Calculations on Rb2SiH5F [No. 107] with r²SCAN yield a CBM effective mass of 0.57 m_0.
With HSE06+D3, we obtain for CH4N2Se [No. 62] (in the CH4N2S lattice) a CBM effective mass of 1.39 m_0.
With PBEsol, we obtain for RaAs2O6 [No. 162] a CBM effective mass of 0.40 m_0.
With AK13, we obtain for GaAl4P2As3 [No. 160] (+5.4% shear deformation between [11-20] and [0001]) a CBM effective mass of 0.50 m_0.